Task: estimate the PBEsol on HSE06 geometries result for C on O's site next to Sn on Hf's site in monoclinic HfO2 (P21/c) (charge -1, spin 1/2, on the O site with 4 Hf at a mean 2.20 Å, about C1 symmetry, nucleus: Hf with 6 O at 2.03 to 2.28 Å and 1 C at 2.24 Å, 2.24 Å from the atom with the most spin) (remark: this charge is never the stable one; the isotropic part lacks core polarization).
Answer: Hf-177 isotropic HFCC 57.1 MHz and ¹⁷⁷Hf dipolar HFC A$_{dip}$ (A∥ = A$_{iso}$ + 2A_dip) 7.95 MHz